compound  space group  system  theory  remark  result
β-gallium oxide  C2/m, #12  N_O-Hf_Ga pair, charge 0, on the O site with 4 Ga at 1.87 to 2.07 Å and the Ga site with 6 O at 1.94 to 2.07 Å  r²SCAN  -  Bader charge of O (one atom 3.0 Å from the defect's centre) -1.31 e; Bader charge of O (mean over 4 atoms 3.1 Å from the defect's centre) -1.31 e; Bader charge of O (mean over 2 atoms 3.8 Å from the defect's centre) -1.30 e; Bader charge of O (one atom 4.1 Å from the defect's centre) -1.30 e
HZO  Pc, #7  Y_Hf-Mg_Hf pair, polar orthorhombic phase, Hf and Zr in alternate (001) planes, charge -1  r²SCAN  -  Bader charge of O (one atom 2.9 Å from the defect's centre) -0.79 e; Bader charge of Zr (one atom 3.0 Å from the defect's centre) 2.65 e; Bader charge of O (mean over 2 atoms 3.1 Å from the defect's centre) -1.36 e; Bader charge of O (one atom 3.7 Å from the defect's centre) -1.33 e; Bader charge of O (one atom 3.8 Å from the defect's centre) -1.38 e; Bader charge of O (mean over 2 atoms 3.9 Å from the defect's centre) -1.35 e
hydroxyl-terminated wurtzite ZnO(0001) with bridging OH at a surface density of 5.6 nm⁻²  -  surface O atom (bonded to Zn, and to Ti of the adsorbate; 0.6 Å above the adsorbate-free surface's top heavy atom) beside the adsorbed product of the step O-H* + Ti(OiPr)4 → O-Ti(OiPr)3* + iPrOH, coverage 0.92 per nm²  r²SCAN on r²SCAN+rVV10 geometries  the slab has an unscreened polarization field; the product may have lower forms  Bader charge of O (ground state) -1.11 e; Bader charge of O (with the core hole, counting its charge) -0.69 e
hydroxylated hexagonal La₂O₃(0001) (10.0 OH/nm²)  -  surface O atom (bonded to H and 2 La; accepting an H bond from O; level with the adsorbate-free surface's top heavy atom) beside the adsorbed product of the step O-H* + O-AlEt2* → (O)2AlEt* + C2H6 (earlier: AlEt3 monomer binds at O-H and loses Et as C2H6), coverage 0.83 per nm²  r²SCAN on r²SCAN+rVV10 geometries  one of several forms of this termination; the surface is metastable, as it has a lower form; the product may have lower forms; a little less sure, as it converged slowly  Bader charge of O (with the core hole, counting its charge) -0.83 e
monoclinic zirconia  -  Re_Zr defect, charge +3, atom: O with 1 Re at 1.83 Å and 2 Zr at 2.29 to 2.34 Å, 1.8 Å from the defect  r²SCAN  -  Bader charge of O (ground state) -1.02 e; change in the Bader charge of O (from the perfect crystal) 0.28 e
monoclinic hafnium oxide  -  Sr_Hf-F_O pair, charge -1, on the O site with 3 Hf at 2.04 to 2.14 Å  r²SCAN  -  Bader charge of O (one atom 3.6 Å from the defect's centre, the higher in value of 2 sorts there) -1.30 e; Bader charge of O (one atom 4.6 Å from the defect's centre) -1.35 e
a-SiO₂ (4.1 OH/nm²)  -  surface O atom (bonded to Si, and to Nb of the adsorbate; 0.2 Å below the adsorbate-free surface's top heavy atom) beside the adsorbed product of the step O-H* + O-NbF4* → (O)2NbF3* + HF (earlier: NbF5 monomer binds at O-H and loses F as HF), coverage 0.69 per nm²  r²SCAN on r²SCAN+rVV10 geometries  one small patch, and a learned potential made the glass; the surface is metastable, as it has a lower form; the product may have lower forms  Bader charge of O (ground state) -1.33 e; Bader charge of O (with the core hole, counting its charge) -0.79 e
hydroxylated anatase TiO₂(001) surface (4.7 terminal OH/nm²)  -  O atom (in ClHOTi; bonded to H and Ti; accepting an H bond from O, donating an H bond to O) of the adsorbed product of the step (O)2TiCl2* + H2O → (O)2TiCl(OH)* + HCl (earlier: TiCl4 binds at O-H and loses Cl as HCl, then the grafted group loses Cl as HCl to another O-H), coverage 0.78 per nm²  r²SCAN on r²SCAN+rVV10 geometries  the real surface's full reconstruction is left out; the product may have lower forms  Bader charge of O (ground state) -1.21 e; Bader charge of O (with the core hole, counting its charge) -0.75 e; adsorbate's gain of Bader electrons with the core hole (which overstates the charge transfer) 0.30